Task: estimate the r2SCAN+rVV10 result for TlAuTe3 in C2/c.
Answer: magnetic moment 0.00 μB/atom

Task: estimate the r2SCAN+U+rVV10 result for Gd2Mo3O12 in C2/c (remark: the magnetic order is undecided).
Answer: magnetic moment 0.82 μB/atom

Task: estimate the HSE06 result for La10Bi8O27 in P1.
Answer: magnetic moment 0.00 μB/atom

Task: estimate the r2SCAN+rVV10 result for CrVSe3 in P21/m.
Answer: magnetic moment 0.00 μB/atom

Task: estimate the HSE06 result for TlTi2(PO4)3 in R-3c.
Answer: magnetic moment 0.00 μB/atom

Q: What does HSE06 give for cadmium silicon phosphide chalcopyrite?
A: The magnetic moment is 0.00 μB/atom.

Q: What does r2SCAN give for B2 NiGa?
A: The magnetic moment is 0.00 μB/atom.

Task: estimate the r2SCAN+rVV10 result for SnTaS2 in P63/mmc.
Answer: magnetic moment 0.00 μB/atom

Q: What does r2SCAN give for Au(SO2)(AsF6) in P21/c?
A: The magnetic moment is 0.00 μB/atom.

Q: What does r2SCAN give for ThCu6 in Pnma?
A: The magnetic moment is 0.00 μB/atom.

Q: What does r2SCAN give for Ac3Cu in Cmcm?
A: The magnetic moment is 0.00 μB/atom.

Q: What does PBEsol give for Hf15PtC8N8 in P1?
A: The magnetic moment is 0.00 μB/atom.

Q: What does r2SCAN+rVV10 give for Nb2IrTe6 in P-31m?
A: The magnetic moment is 0.15 μB/atom.

Q: What does r2SCAN+rVV10 give for strontium diazenide in I4/mmm?
A: The magnetic moment is 0.00 μB/atom.

Q: What does r2SCAN+rVV10 give for Zr2Au3 in P4/nmm (remark: the magnetic order is undecided)?
A: The magnetic moment is 0.05 μB/atom.

Task: estimate the r2SCAN+rVV10 result for Er2Tl3In3 in Pmmm (remark: 4f moments left out).
Answer: magnetic moment 0.00 μB/atom